With r2SCAN+rVV10, we obtain for the (100) surface plane of CaNiPN [#129] (10.9 Å slab) a work function Φ of 3.35 eV.